First-principles data

amorphous InGaZnO4 with a low mass density of 5.53 g cm⁻³, O atom (bonded to 2 In and 2 Zn; 3.96 Å from the defect) at interstitial H (charge +1; as a hydroxyl; nearest metals In at 2.6 Å, In at 2.6 Å, Ga at 2.8 Å, Zn at 3.1 Å and In at 3.1 Å)
functional: r2SCAN meta-GGA
remark: such values missed their lab check; a learned potential made the glass; includes a lasting rearrangement of the glass
quadrupole coupling C_Q of ¹⁷O: 2.14 MHz
field-gradient asymmetry η: 0.69